Computed values

Q: What does r2SCAN give for half-Heusler GdPtSb(111) (terminated by Gd over Pt, from the bulk band edges)?
A: The E_vac − E_VBM is 2.69 eV.

Task: estimate the HSE06 result for the (101) surface of Ba2SiS4 (Pnma) (ending in 2 S over Ba and S, from the bulk band edges).
Answer: E_vac − E_CBM 1.47 eV

Q: What does r2SCAN give for zinc-blende AlAs(100) (#216) (terminated by a half-occupied layer of Al over As, from the bulk band edges)?
A: The E_vac − E_VBM is 5.52 eV.
When AlAs (F-43m) is measured, the ionisation energy is 6 eV.

Q: What does HSE06 give for FeNF₂(40-1) (#12) (terminated by F over Fe, from the bulk band edges)?
A: The E_vac − E_CBM is 2.19 eV.

Q: What does r2SCAN with HSE06 band edges give for the point defect Teᵢ in Ge(TeO₃)₂ (#14) (in the growth that favours it most) (remark: further charges may be stable)?
A: The formation energy at the VBM for charge state -2 is 12.46 eV.

Q: What does r2SCAN+rVV10 give for Ba₃Pt₂ (#166)?
A: The ΔEf is -0.70 eV atom⁻¹.

Q: What does r2SCAN+rVV10 give for CuVO₄(001) (#74) (terminated by 2 O over V)?
A: The tensile surface stress τ averaged over in-plane directions is 0.1 N/m.

Q: What does r2SCAN with HSE06 band edges give for Zn on Sr's site in SrZnPF (P4/nmm)?
A: The FWHM at room temperature of the luminescence from hole capture by a centre of charge -1 is 0.35 eV.